- Li₂Se₃Sn in Imm2, #44: hybrid DFT (HSE06) wavenumber of the lowest-lying optical phonon at the Brillouin zone centre (negative if imaginary) 52.89 cm^-1
- CuPt₂W in P4/mmm, #123: PET-OMAD-S (machine-learned potential) elastic stiffness constant C44 129.1 GPa, Poisson's ratio (Hill) 0.309, polycrystalline P-wave velocity 4.441 km/s, transverse acoustic velocity vT in polycrystalline form 2.335 km/s, elastic Debye temperature θD 321.1 K
- Ca₂P₂Sr in P3̄m1, #164: hybrid DFT (HSE06) formation energy per atom -1.24 eV per atom
- AuAg in R-3m: PET-OMAD-S (machine-learned potential) mean atomic volume 16.7 Å^3/atom
- LaO₃Y in P3m1, #156, superlattice period 1 + 1: BEEF-vdW mean atomic volume 15.4 Å^3/atom
- Al₂In₃P₃Sb₂ in R3m, #160: hybrid DFT (HSE06) mean atomic volume 27.0 Å^3/atom
- As2OSeS in P1, -2.4% biaxial strain in the (010) plane, other dimensions held: PET-MAD-S 1.6+D3(BJ) (machine-learned potential) (remark: without LO-TO splitting) maximum zone-center phonon frequency (no LO-TO splitting) 702 cm^-1
- HfO₈W₂ in P3̄m1, #164, biaxially strained by +1.6% in the (0001) plane: DD-r²SCANH computed smallest valence-to-conduction band gap at the same k-point 6.880 eV
- AuCaSr₃ in Pm3̄m, #221: hybrid DFT (HSE06) (remark: doubtful: it includes the strain energy of another functional's geometry) formation energy per atom -0.28 eV per atom
- Cu₂GeSe₂Te₂Zn in Fmm2, #42: DFT (r2SCAN) (remark: without LO-TO splitting) maximum zone-center phonon frequency (no LO-TO splitting) 240 cm^-1
- GeTe₂ in I4̄2d, #122: optB88-vdW computed bandgap 0.00 eV [experimental value: GeTe2 (phase not stated): optical gap 0.81 eV (film, annealed at 120 °C, partly crystallised, Tauc plot)]
- Cu₃Sn in I4/mmm, #139, fixed Cu₃Ge cell: r²SCAN+SOC DOS near EF (about ±0.2 eV) 0.193 states/eV per atom, mean Fermi velocity ⟨vF⟩ 11.22 10⁵ m/s
- MgCdO2 in R-3m, -1% biaxial strain in the (0001) plane: DD-PBE0 computed smallest valence-to-conduction band gap at the same k-point 3.764 eV
- Cd₃MgS₂Te₂ in R3m, #160: PET-OMAD-S (machine-learned potential) wavenumber of the lowest-lying optical phonon at the Brillouin zone centre (negative if imaginary) 24.52 cm^-1, average lattice thermal conductivity at 300 K 2.647 W/m-K, 300 K lattice thermal conductivity (LTC) transverse to the c axis 3.257 W/m-K, lattice contribution to the c-axis thermal conductivity at 300 K 1.427 W/m-K, isotopically pure lattice thermal conductivity κ_pure at 300 K, averaged over x, y and z 2.695 W/m-K
- AsAuCa₂ in R3m, #160: PBEsol on HSE06 bands + SOC direction-averaged μe at 300 K 140.6 cm²/(V s), mobility of electrons within the basal plane at T = 300 K 130.5 cm²/(V s), μe,∥c (300 K) 160.7 cm²/(V s), isotropically averaged hole mobility (T = 300 K) 17.39 cm²/(V s), in-plane (ab) hole mobility at 300 K 6.680 cm²/(V s), c-axis μp at 300 K 38.81 cm²/(V s)
- WTaSi2 in P-6m2: hybrid DFT (HSE06) (remark: doubtful: it includes the strain energy of another functional's geometry) formation energy per atom -0.18 eV per atom